formula & case & functional & remark & minimum bond distance r$_{min}$(Ti–Si) [angstrom] & largest bonded Ti–Si distance [angstrom] & length of the Ti-C bond to the adsorbed species [angstrom] \\
\hline
clean C54-TiSi$_2$(001) & surface Ti atom (bonded to 8 Si, and to C of the adsorbate; level with the adsorbate-free surface's top heavy atom) beside intact adsorbed pyridine, coverage 0.64 per nm² & r2SCAN+rVV10 & the thin slab distorts; the surface is metastable, as it has a lower form & 2.59 & 2.92 & 2.53 \\